Simulation summary

crystal; symmetry; system; theory; remark; result
orthorhombic Hf2ZnC; Cmcm; (0 0 1) slab, 4.5 Å thin film; hybrid DFT (HSE06); -; theoretical VBM–CBM gap 0.00 eV
orthorhombic NiPdGe2; Pmn2_1; -; DFT (LDA); doubtful: it includes the strain energy of another functional's geometry; NiGe–PdGe mixing energy (Pnma endmembers as reference) 51.53 meV atom⁻¹
monoclinic MgCd2Zn4S7; Cm; V_Cd^{0} (site 1 of 2), 28-atom supercell, elemental reference states; r2SCAN+D3(BJ); -; ΔE_f 4.49 eV
rhombohedral CdHgSeTe; R3m; Hg_Cd^{0}, 28 atoms per supercell; DFT (r2SCAN); -; "mean outward displacement of first-shell atoms from the defect site 0.010 Å; largest host-atom relaxation distance 0.017 Å"
GeSi13C2; Cm; neutral O interstitial, 32-atom cell, from the pure elements; DFT (r2SCAN); -; ΔE_f -3.22 eV
rhombohedral Mg2ZnWO6; R3; Ag_Mg (site 2 of 2), 1 of 8 replaced; DFT (PBEsol); -; "net spin magnetic moment per cell 1 μB; highest spin magnetic moment among all atomic sites 0.410 μB"
cubic NiCuTe; F-43m; (1 1 0) slab, 4.1 Å thin film; DFT (LDA); -; density of states within about 0.2 eV of the Fermi energy 1.136 states/eV per atom
tetragonal MoIr3Al2; P4/mmm; (1 1 0) slab, 8.1 Å thin film; hybrid DFT (HSE06); -; density of states within about 0.2 eV of the Fermi energy 0.424 states/eV per atom